DFT results

Crystal	Space group	System	Theory	Remark	Nearest-neighbor Y-O distance (charge state +2) [Å]	Y dopant offset from the lattice site at q = +2 [Å]	Nearest-neighbor Y-O distance (charge state 0) [Å]	Y dopant offset from the lattice site at q = 0 [Å]
rhombohedral LaAlO3	R-3c	Y on La's site	DD-RSH-CAM	this charge state isn't settled	2.31	0.33	2.37	0.07